First-principles data

Formula & Symmetry & Method & Result \\
\hline
Y2Cu5Ga5 & Pmmm & r²SCAN & electrons per atom (filled shells, Ga 4p) 2.5; band centre from the Fermi level (filled shells, Ga 4p) -3.70 eV \\
V6Cr5Fe & Immm & r²SCAN & magnetic moment 0.22 μB per atom \\
La4TaN5 & I4 & r²SCAN & states at the Fermi level 0.32 per eV per atom \\
monoclinic Sr$_2$Zn$_3$(PO$_4$)$_2$(TeO$_3$)$_2$ & No. 14 & r²SCAN & formation energy -2.19 eV per atom \\
tetragonal LaZn$_2$Ge$_2$ & No. 139 & r²SCAN & nearest neighbours (Zn–Zn) 2.42 Å; nearest neighbours (Zn–Ge) 2.58 Å; nearest neighbours (La–Ge) 3.35 Å \\
orthorhombic Zr$_4$C$_2$As & No. 63 & r²SCAN & states at the Fermi level 0.29 per eV per atom \\
monoclinic Sr$_2$CuNpO$_6$ & No. 12 & r2SCAN+U & quadrupole coupling size (Cu) 81.8 MHz; highest NQR line (Cu) 40.9 MHz \\
orthorhombic MgFe$_6$Ga$_6$ & No. 71 & r²SCAN & calculated band gap 0.00 eV \\